Simulation summary

α-cristobalite SiO2(001) surface (P4_12_12), 15.8 Å film by GGA-PBEsol -> surface energy 2.05 J/m2 [experimental value: SiO2 (phase not stated): mean surface energy 0.307 J/m² (silica)]
Au3CuSn4(10-10) surface (P-3m1), 11.1 Å film by MACE-MPA-0 (machine-learned potential) -> surface energy 0.51 J/m2
ZnSnN2(11-20) surface (P3m1), 6.8 Å film by r²SCAN (remark: doubtful: it includes the strain energy of another functional's geometry) -> surface energy 1.35 J/m2
Pt3Au(111) surface (Pm-3m), 4.6 Å film by EAM (force field) -> surface energy 1.69 J/m2